First-principles data

Al0.25Ga0.75N capped with Si3N4 on its polar surfaces, interstitial H (charge -1; 5.4 Å into the amorphous Si3N4 from the interface at the N face (000-1) of Al0.25Ga0.75N; nearest its centre are H at 0.0 Å, Si at 1.4 Å and H at 1.7 Å) in a stack by PBEsol on HSE06 geometries (remark: atoms' shifts narrowly missed their lab check; one small model of the interface; includes a wider rearrangement of the stack) → defect-induced Si 2p XPS binding energy shift in the initial-state approximation for the one atom of the lower-valued of 2 types located 3.1 Å from the center of the defect -0.41 eV, initial-state Si 2p core-level shift (CLS) in binding energy due to the defect for a single atom at 3.1 Å from its centre (higher in value of 2 inequivalent sites there) -0.09 eV, change in initial-state Si 2p binding energy caused by the defect at one atom 3.3 Å from its centre -0.22 eV
initially bare cubic TaN(100), then modified (added O: 2.6 per nm²), recoil ejection of O from the surface, single trajectory, topmost O bonded to 1 surface Ta atom and given 9.244 eV of kinetic energy along the outward normal, 0.77 nm² supercell, T = 0 K by r²SCAN molecular dynamics → mag. moment on the O (atomic spheres, 5.46 fs) 0.00 Bohr magnetons, mag. moment on the O (atomic spheres, 12.84 fs) 0.96 Bohr magnetons, mag. moment on the O (atomic spheres, 23.18 fs) 1.20 Bohr magnetons, mag. moment on the O (atomic spheres, 34.46 fs) 1.31 Bohr magnetons, mag. moment on the O (atomic spheres, 50.81 fs) 1.37 Bohr magnetons
transition state of the gas-phase reaction Ru(EtCp)(dmpd) + Si(NH2)4 → Ru(EtCp)(NH2) + Si(NH2)3(CH(C(CH2)(CH3))2), singlet path, step 1 of 2; second reactant: a molecular model of an amino group; surface modeled: silicon nitride; dmpd: 2,4-dimethylpentadienyl by ωB97X-D3(BJ) (remark: another of the model's groups binds in the highest saddle, which may lie too low) → absolute value of the imaginary frequency 205 cm^-1, length of the extra ruthenium-nitrogen bond connecting the two reaction partners 2.19 Å, Mayer bond order of the additional Ru–N bond between the two reactants 0.40, length of the extra ruthenium-silicon bond connecting the two reaction partners 2.70 Å, Mayer bond order of the additional Ru–Si bond between the two reactants 0.13, overall charge on the first reactant's atoms by Hirshfeld (stockholder) partitioning -0.08 e
Cl loss from SiCl4* to give SiCl3* and Cl* on the Si-terminated (110) facet of Mo3Si already carrying 8.9 C adatoms per nm², surface cell area 1.35 nm² by optB88-vdW//rev-vdW-DF2 (remark: not checked against measurements; the surface itself rearranges; an adsorbed state may be short-lived; may include a further rebuilding of the surface) → reaction energy at infinite separation of the adsorbed species -1.24 eV
gaseous AlOF2, name: difluorooxoaluminium by binary-encounter-Bethe (BEB) theory on Hartree-Fock orbitals with an ωB97M-V threshold (remark: this method missed its lab check) → maximum total ionisation cross section by electron impact 5.11 Å²
near-interface Si dangling bond with three O neighbours in SiO2/Si(001) (model 4), 3.3 Å into the amorphous SiO2 from interface 1, total charge 0, reaction: Si• + HF → Si-F + H by r2SCAN (remark: one path at one site in one model; the released atom ends up bonded, not free; the reactants have a lower arrangement; not checked against measurements) → forward activation energy 0.58 eV
a 6-atom Zn cluster on Al(111), lowest form found, unreacted with the surface by PBEsol (remark: the same calculation in r2SCAN+rVV10 missed its lab check; a larger cell may hold a lower, longer shape) → E_b = [n E_adatom/slab − E_cluster/slab − (n − 1) E_slab]/n 0.38 eV, energy to remove one atom from the cluster as an isolated adatom 0.49 eV, ΔE per atom relative to bulk metal 0.24 eV, E_bind per atom, free-atom reference (positive = stable) 1.34 eV, energy required to break up into separate 4- and 2-atom clusters on the surface 0.67 eV, energy required to break up into separate 3- and 3-atom clusters on the surface 0.71 eV
V_N–H complex near the Si3N4/polar GaN interface, Si3N4/GaN interface #1 (Ga-polar, (0001)), 1.2 Å on the amorphous Si3N4 side by TASK (remark: one site in one model; a metastable level in HSE06; the same calculation in HSE06 missed its lab check) → Fermi level position above the GaN VBM where the stable charge state changes between +1 and 0 1.39 eV
lone Co adatom on 1.5% biaxially compressed Au(111) by transition-state theory on PBEsol with r²SCAN+rVV10's prefactor (remark: not checked against measurements; only a scale, as the barrier is under 3 kT) → hopping rate per path in the easiest direction at 250 °C 2e+11 s⁻¹, hopping rate per path in the easiest direction at 400 °C 3.6e+11 s⁻¹
oxygen interstitial close to the amorphous HfO2/amorphous In2O3 interface, site 6.8 Å deep on the a-In2O3 side of interface 1, coordination 1 In + 2 O for q = +2, 4 In for q = -2, E_F at the a-In2O3 VBM, chemical potential from molecular O2 by HISS (remark: one site in one model; includes a wider rearrangement of the stack; the defect moves or rebonds away from this site; not converged with the cell's size; its depth differs with its charge; not checked against measurements) → ΔH_f (q = -1) 4.19 eV
breaking of the Si-N bond in a cluster model of SiBN, SiF3-NHBH2, on reaction with F⁻ in the aqueous phase, 3 added explicit waters, c(etchant) = 1 mol/L, along the associative path by LC-ωPBE-D3(BJ)/SMD//B3LYP-D4 (remark: this method missed its lab check) → ΔG_RC relative to isolated reactants (T = 25 °C) 25.7 kJ mol⁻¹, G_rel of the 1st intermediate (adduct, T = 25 °C, referenced to separated reactants) -23.1 kJ mol⁻¹, relative free energy of TS2 at 25 °C (Si-O bond formation, separated reactants taken as zero) -1.2 kJ mol⁻¹, ΔG of the second intermediate vs. separated reactants (adduct, 25 °C) -8.8 kJ mol⁻¹, TS3 free energy relative to infinitely separated reactants (Si–N scission with 3 H transfers, T = 25 °C) 47.6 kJ mol⁻¹, ΔG of the product complex vs. separated reactants (25 °C) -65.7 kJ mol⁻¹
tantalum disilicide (TaSi2) (P6_222, hexagonal), isolated 2.4 nm thick (0001) slab, number of atomic layers N = 11 by PBEsol on rescaled r²SCAN geometries (remark: not checked against measurements) → excess energy with respect to bulk at 0 K 0.194 eV/atom, excess energy per unit nominal surface area at 0 K 2.61 J m⁻²
4H-SiC(0001), with one OH on each top Si atom, reaction O-H* + SiH3(NiPr2) → O-SiH3* + HNiPr2 (first ligand exchange), 0.98 nm² cell by ωB97M-V//r²SCAN+rVV10 (remark: not checked against measurements; on the hexagonally stacked one of this polytype's two terraces; the by-product is still bonded) → pre-desorption reaction energy, from separated reactants to adsorbed products -0.38 eV
gallium mononitride (GaN), nearest-neighbor Li_i–Mn_Ga pair, charge 0, spin 5/2, about Cs symmetry, nucleus: Mn with 4 N at 1.99 to 2.15 Å and 1 Li at 2.31 Å, part of the defect and with the most spin by DD-PBE0 on HSE06 geometries → spin-up minus spin-down electron count in the atom's Voronoi cell 4.485 electrons
OH/H-terminated Ge(100)-(2×1) (one of each per dimer, all OH on the same side of the dimer row), surface O atom (bonded to H and Ge, and to Zn of the adsorbate; donating an H bond to O; level with the adsorbate-free surface's top heavy atom) beside reacted ZnEt2 (split into C2H6OZn (with OH from the slab, on O) and C2H5 (on Ge)), surface coverage 0.78 nm⁻² by r²SCAN+rVV10 (remark: other products may be lower) → internuclear distance of the oxygen-hydrogen bond 0.97 Å, internuclear distance of the oxygen-germanium bond 1.85 Å, O–Zn(ads) bond length 2.14 Å, r(H···O) as hydrogen-bond donor 2.14 Å
adsorbed CF2 on clean RuO2(110), molecular adsorbate, areal density 0.85 nm⁻² by r²SCAN+rVV10 (remark: this method missed its lab check; the slab's magnetism is unchecked; the slab's magnetism is probably much exaggerated) → adsorption energy (negative if bound) -2.96 eV
baddeleyite-type hafnium dioxide, nearest-neighbor Y_Hf–S_O pair, O site (3 × Hf, 2.04–2.14 Å), q = +3 by r2SCAN (remark: such values missed their lab check) → initial-state O 1s core-level binding energy shift relative to the pristine crystal for an atom 4.6 Å from the defect center 0.91 eV
hydroxylated α-Al2O3(0001), with 15.3 bridging OH per nm², reaction O-H* + As(NMe2)3 → O-As(NMe2)2* + HNMe2 (first ligand exchange), 1.37 nm² cell by HSE06-D3(BJ)//r²SCAN+rVV10 → vacuum-aligned lowest empty level of the slab after reaction and purge of any gaseous product -0.69 eV
the gas-phase protolysis Cu(hfac)(vtms) + CH3OH → Cu(CH3O)(vtms) + Hhfac, Hhfac: hexafluoroacetylacetone (enol), hfac: hexafluoroacetylacetonate, vtms: vinyltrimethylsilane, SiC5H12 by collision-limit rate theory on ωB97M-V//ωB97X-D3(BJ) (remark: this method missed its lab check on rates; no saddle was found, and the real rate may be far lower) → upper limit to log₁₀ k at 100 °C (high-pressure limit, k in cm³ molecule⁻¹ s⁻¹) -27.7, upper limit to log₁₀ k at 200 °C (high-pressure limit, k in cm³ molecule⁻¹ s⁻¹) -23.4, upper limit to log₁₀ k at 300 °C (high-pressure limit, k in cm³ molecule⁻¹ s⁻¹) -20.7, upper limit to log₁₀ k at 400 °C (high-pressure limit, k in cm³ molecule⁻¹ s⁻¹) -18.7
cubic scandium(III) oxide, point defect Sr_Sc, at the 8a Wyckoff position with 6 O nearest neighbours, average distance 2.12 Å by DD-RSH-CAM (remark: the host's gap may be too wide; this method missed its lab check) → (+/-) charge transition level above the VBM 1.82 eV, (+/-) charge transition level below the CBM 5.46 eV
amorphous In-Ga oxide (In:Ga = 2:1), Ga atom (bonded to 5 O at 1.86 to 2.08 Å) (the higher in coupling of 2 such), defect-free, quenched sample 4 by r2SCAN (remark: such values missed their lab check; a learned potential made the glass) → ⁷¹Ga QCC (C_Q) -23.9 MHz, EFG asymmetry parameter η 0.52
[Ce(NO3)(OH)(H2O)6]²⁺ dissolved in water, distorted capped square antiprismatic, singlet, ligand bound by 2 O; ligand, in any protonation state: nitrate by B3LYP-D4/C-PCM with no outer waters → length of the O–H bond to the most positive H atom 0.972 Å, zero-point energy 450.2 kJ mol⁻¹, CN(Ce) 9
ordered Hf0.5Zr0.5O2 (Pc, monoclinic), nearest-neighbor Ga_Hf–C_O pair, polar orthorhombic, layer-by-layer Hf/Zr ordering on (001), defect charge -3, O site (nearest neighbors: 2 Hf at 2.12–2.24 Å, 2 Zr at 2.15–2.26 Å) by r2SCAN → atoms-in-molecules (AIM) charge of one oxygen atom 2.3 Å from the defect's center -1.32 e, atoms-in-molecules (AIM) charge of one oxygen atom 2.4 Å from the defect's center -1.31 e, atoms-in-molecules (AIM) charge of one oxygen atom 2.5 Å from the defect's center -1.32 e, atoms-in-molecules (AIM) charge of one oxygen atom 2.6 Å from the defect's center -1.29 e, atoms-in-molecules (AIM) charge of one zirconium atom 2.6 Å from the defect's center 2.48 e, atoms-in-molecules (AIM) charge of one oxygen atom 2.8 Å from the defect's center -1.33 e
bixbyite indium sesquioxide, point defect Ir_In, In site with S6 point symmetry, q = +1, N_unpaired = 1, no scattering by free carriers, 1×10²⁰ defects per cm³ by HSE06 (partly with r²SCAN force constants) + T-matrix and Boltzmann transport (remark: the same calculation in r2SCAN missed its lab check on dopants that give free carriers; leaves out scattering by the defect's spin or reorientation) → κ_lat at 300 K with the defects modeled as pure mass disorder 11.9 W/(m K)